First-principles data

r²SCAN gives BaSc3Al8 intermetallic [P3m1] a theoretical bandgap energy of 0.0 eV. PBEsol+DMFT predicts that Cd3 Co2 Fe1 Rh3 Sc3 [Imm2] has a theoretical bandgap energy of 0.0 eV. HSEsol+SOC predicts that Ti2Ta intermetallic [Cmcm] (using the Ti2V cell parameters) has a theoretical bandgap energy of 0.0 eV. HSE06 predicts that In2 S2 Sn1 Te2 [R3m] has a theoretical bandgap energy of 0.0 eV.